Compound, Space group, Case, Theory, Result
Mg2PbMnO6, R3, "Li substituting for Mg (site 1 of 2), 1 in 8", AM05, net spin magnetisation per cell 11 Bohr magnetons; highest spin magnetic moment among all atomic sites 2.590 Bohr magnetons
ZrSe₂I₂, -, nanosheet, DFT-PBEsol, EA 4.46 eV
TiNbAu₈, "P4/m, #83", -, DFT (r2SCAN), V/N 17.2 Å3/atom
ZrTi₂N₄, "Cmcm, #63", "Se_N center (next to 2 Ti and 2 Zr), on 1 of 24 sublattice sites", PET-OMAD-S (machine-learned potential), substitution energy 2.33 eV
MgAg₃Ga₃ (0001) surface, "R3̄, #148", film thickness 10.4 Å, hybrid DFT (HSE06), theoretical band-gap energy 0.00 eV
NaAuC2, P4/mmm, "(110) surface, 10.5 Å film", DFT (LDA), theoretical direct band gap 1.202 eV
TaNb₂Ru₅, "Pbam, #55", "W_Ta center, on 1 of 4 sublattice sites", MACE-MPA-0 (machine-learned potential), substitution energy 1.03 eV
Si₅C, "Cmc2₁, #36", "Ge_C center, on 1 of 6 sublattice sites", DFT (r2SCAN), density of states N(E) averaged over approximately EF ± 0.4 eV 0.046 states/eV per atom